r2SCAN molecular dynamics predicts that one impact of a neutral 25 eV Ne atom on dimerized Si(100) (2×1) with a single Br chemisorbed on every dimer atom (0° incidence, line of flight 0.93 Å from Br located 2.1 Å above the top and 0.70 Å from Si located at the top, surface temperature 0 K, depths relative to the host's highest atom, below positive) (remark: one trajectory, not a mean) has a slab kinetic energy at 25.3 fs of 6.48 eV, a slab kinetic energy at 30.5 fs of 6.67 eV, a slab kinetic energy at 68.4 fs of 13.29 eV, a slab kinetic energy at 113.5 fs of 8.98 eV, a slab kinetic energy at 165.4 fs of 6.07 eV and a slab kinetic energy at 208.8 fs of 5.94 eV.
r2SCAN meta-GGA predicts that the N–S complex (N_{O}–S_{O}) in ZnO (charge +2, C1 symmetry, atom: the defect's N, with 1 S and 3 Zn as neighbours) has a largest wavenumber from the one-atom partial Hessian (rest of the lattice frozen) of 620 cm⁻¹, an Einstein-oscillator wavenumber ν̃_E for one atom vibrating along its second-stiffest axis in an otherwise rigid lattice of 476 cm⁻¹ and a ν̃_E (softest axis, all other atoms fixed) of 389 cm⁻¹.
r2SCAN-D4//ωB97X-D3(BJ) gives the gas-phase protolysis TaH2F3 + H2 → TaH3F2 + HF (remark: the same calculation in ωB97M-V missed its lab check on activation energies; the saddle lies below the separated products) an enthalpy of the singlet transition state relative to the separated reactants at 298 K of 136.4 kJ mol⁻¹.
r2SCAN on HSE06 geometries predicts that Ag on Si's site in zinc-blende SiGe in F-43m (an ordered alloy, charge -2, spin 1/2, about C1 symmetry, nucleus: Ge with 3 Si at 2.37 to 2.39 Å and 1 Ag at 2.49 Å, with the most spin) (remark: the isotropic part lacks core polarization) has an isotropic ⁷³Ge hyperfine constant of -77.1 MHz and a ⁷³Ge axial hyperfine parameter b (defined by A∥ = a + 2b) of -13.0 MHz.
RPBE//rev-vdW-DF2 predicts that the reaction IrO(Cp)* → Ir(Cp)* + O* on Ir(100) (remark: this method puts whole depositions too far uphill; an adsorbate's ring lies on the surface, and has nearly left its metal) has a Δ_rE for separately adsorbed species of -0.71 eV.
HSE06 hybrid DFT predicts that the La–H complex (La_{Zr}–H_{i}) in zircon-type ZrSiO4 (charge +1, spin 1/2, about C1 symmetry, nucleus: O with 1 Si at 1.60 Å, 1 Zr at 2.19 Å and 1 La at 2.40 Å, 2.6 Å from the atom with the most spin) (remark: this charge is never the stable one) has a ¹⁷O isotropic hyperfine coupling constant of -1.56 MHz, an electron–nuclear dipolar coupling constant T for ¹⁷O (A∥ = A_iso + 2T) of -6.44 MHz, an oxygen-17 quadrupole coupling constant (QCC) of -3.83 MHz, an asymmetry parameter η of 0.28, a spin-up minus spin-down electron count in the atom's Voronoi cell of 0.035 electrons and a s contribution to the site's PAW-sphere spin magnetisation of 0.001 electrons.
HSE06 ΔSCF on r2SCAN geometries predicts that a Zn atom (neighbours O at 1.96, 1.98, 2.09, 2.13 and 2.17 Å; nearest metal In at 2.85 Å) in amorphous mixed oxide of indium, gallium and zinc in the atomic proportions 2:1:2 (pristine, quenched model 7) (remark: not checked against measurements; a learned potential made the glass) has a Zn 2p XPS binding energy shift vs. the mean over Zn atoms in the defect-free film of -0.36 eV.
G0W0@ωB97X-D3(BJ)//ωB97X-D3(BJ) gives gaseous NbCl5(PH3) (name: pentachloro(phosphine)niobium) (remark: not checked against measurements) a binding energy of occupied level 7, counted from the highest, with levels of like energy grouped of 14.0 eV, a binding energy of occupied level 8, counted from the highest, with levels of like energy grouped of 14.0 eV, a binding energy of occupied level 9, counted from the highest, with levels of like energy grouped of 14.3 eV, a binding energy of occupied level 10, counted from the highest, with levels of like energy grouped of 15.4 eV, a binding energy of occupied level 11, counted from the highest, with levels of like energy grouped of 22.4 eV and a binding energy of occupied level 12, counted from the highest, with levels of like energy grouped of 24.6 eV.
HSE06 on r2SCAN geometries predicts that GaN (space group P63mc) doped with 1.2×10²¹ cm⁻³ Cl (2.78% of the N sublattice) (without spin-orbit coupling, periodic arrangement of neutral dopant atoms, undoped bulk r2SCAN cell dimensions) (remark: this method missed its lab check) has a m*_opt (electrons) of 0.599 m_e and an intraband plasma frequency of 2.37 eV.
r2SCAN-D4//ωB97X-D3(BJ) gives the gas-phase proton-transfer reaction TaF3I2 + HI → TaF2I3 + HF (remark: the same calculation in ωB97M-V missed its lab check on transition metals' reaction enthalpies) an enthalpy of reaction at 298 K of 44.7 kJ mol⁻¹.
r2SCAN meta-GGA gives an O atom (bonded to 3 In and 1 Ga at 1.87 to 2.54 Å) in amorphous mixed oxide of indium, gallium and zinc in the atomic proportions 4:1:1 (pristine, quenched model 7) (remark: such values missed their lab check; a learned potential made the glass) a C_Q (e²qQ/h) of ¹⁷O of -2.70 MHz and an electric field gradient asymmetry parameter of 0.70.
r2SCAN+rVV10 predicts that the etch step (*N)2(*NH)Si(CF3) + HF(g) + H2O(g) → (*N)2SiF(CF3) + *NH2 + H2O(g) (HF breaking the Si-N back bond (to *NH), with H2O as the proton's relay) on β-Si3N4(0001) with NH2 and NH coverages of 6.0 and 6.0 nm⁻² (lateral cell size: 1.50 nm²) has a transition-state ZPVE relative to that of the separated reactants of 0.19 eV.
ωB97M-V//ωB97X-D3(BJ) predicts that gaseous Cu(acac)(py)⁺ (cation of: (acetylacetonato)(pyridine)copper) has a spin multiplicity of the lowest electronic state of 2.
r2SCAN ΔSCF gives a Zn atom (neighbours O at 1.90, 1.99, 2.04 and 2.04 Å; nearest metal Ga at 2.62 Å; 2.44 Å from the defect) at interstitial H (charge +1; as a hydroxyl; nearest metals Zn at 2.4 Å, Zn at 2.6 Å, Zn at 2.8 Å, Ga at 2.9 Å and In at 3.0 Å) in amorphous mixed oxide of indium, gallium and zinc in the atomic proportions 1:1:2 (remark: not checked against measurements; a learned potential made the glass; includes a lasting rearrangement of the glass; without the cell's charged background, about 0.2 eV higher per unit of positive charge) a Zn 2p XPS binding energy shift vs. the mean over Zn atoms in the defect-free film of 0.37 eV.
HSE06 on r2SCAN geometries gives an O atom (bonded to 3 In at 2.07 to 2.09 Å) in non-crystalline In-Zn oxide of metal composition In:Zn = 2:1 (pristine, quenched model 7) (remark: such values missed their lab check; a learned potential made the glass) a C_Q (e²qQ/h) of ¹⁷O of 4.64 MHz.
r2SCAN meta-GGA gives O_i in a-In-Zn-O (In:Zn = 5:1) (site where the 0 charge state forms a peroxide anion, one O coordinated to three In at 2.19, 2.20 and 2.64 Å, the other to two In at 2.13 and 2.29 Å) (remark: a learned potential made the glass; not checked against measurements, and a related check on crystals missed; a single hole may be bound too weakly; one site in one model; a lower form of another sort isn't counted) a charge-state transition level (−/2−) under the CBM of 0.61 eV and a charge-state transition level (−/2−) referenced to the VBM of 0.34 eV.
DD-PBE0 on HSE06 geometries gives Hf on Si's site next to Hf on Si's site in alpha-quartz SiO2 in P3221 (charge +1, spin 1/2, about C1 symmetry, nucleus: Si with 4 O at 1.60 to 1.61 Å, 3.29 Å from the atom with the most spin) (remark: the isotropic part lacks core polarization) a ²⁹Si isotropic hf coupling (A_xx + A_yy + A_zz)/3 of 1.66 MHz and an A_dip(²⁹Si) (A∥ = A_iso + 2A_dip) of -0.42 MHz.
DFT (PBEsol) gives Ge randomly substituted for Mo in Mo in Im-3m (defect-to-lattice-site ratio 3.0:100) a d_min(Ge–Ge) of 2.86 Å, a minimum Ge–Mo nearest-neighbor distance of 2.67 Å and a d_min(Mo–Mo) of 2.65 Å.
r2SCAN+rVV10//rev-vdW-DF2 gives CH3NH2(a) → CH3(a) + NH2(a) at the Si-terminated Mo5Si3(110) surface (remark: the same calculation in rev-vdW-DF2 missed its lab check; only an estimate, as no saddle converged) a transition-state energy relative to the adsorbed reactant of 1.60 eV and a transition-state energy relative to the gas-phase reactant of 0.42 eV.
rev-vdW-DF2 predicts that CH2CH adsorbed on Al/Cu-terminated η2-CuAl(001) (axes b < c < a) has a q_Bader(ads) of -1.89 e, an adsorption-induced work function change at a coverage of one adsorbate per 1.23 nm² of 0.19 eV and a top harmonic vibrational frequency of the adsorbed species of 2910 cm⁻¹.
HSE06//r2SCAN+rVV10 gives the reaction N(surface) + 3 HF(g) → 3 F(surface) + NH3(g) on AlN(0001), with three F for every four top Al atoms, after replacing 6.0 N per nm² by 3 F each (1.00 nm² cell) (remark: not checked against measurements; a rebuilt layer, which a real surface needn't reach; the polar slab has an unscreened field) a coverage-averaged reaction energy, 0 → this coverage of -3.88 eV and an average ΔE of reaction over the coverage range from 4.0 per nm² to the present coverage of -3.52 eV.
r2SCAN meta-GGA gives NiAl in Pm-3m ((110)[001] shear at a constant hydrostatic pressure of 4 GPa, other stress components relaxed, stress and strain relative to the hydrostatic state) a minimum phonon frequency over q-points commensurate with a small supercell at a shear strain of 14% (excluding acoustic modes at Γ, imaginary given as negative) of 2.46 THz and a minimum phonon frequency over q-points commensurate with a small supercell at a shear strain of 17.5% (excluding acoustic modes at Γ, imaginary given as negative) of 1.45 THz.
r2SCAN on r2SCAN+rVV10 geometries predicts that a C atom (bonded to O and Mo, and to O of the surface) of intact adsorbed Mo(CO)6 on clean monoclinic HfO2(001) surface (adsorption density 0.95 nm⁻²) (remark: the surface is metastable, as it has a lower form; a bond of the surface opens) has a Bader effective charge of carbon in the ground state of 1.18 e, a Bader charge on C in the core-hole state, including the charge of the hole of 0.36 e and a screening electrons gained by the adsorbate with the core hole (Bader count, which overstates charge transfer) of 0.73.
HSE06 hybrid DFT gives interstitial Ta in GaN (overall spin moment 1 μB when the defect charge is +2, 0 μB when it is +1, metastable arrangement when it is +1) (remark: the same atoms are lower as another defect) a charge-state transition level (2+/+) referenced to the VBM of 3.15 eV and a charge-state transition level (2+/+) under the CBM of 0.06 eV.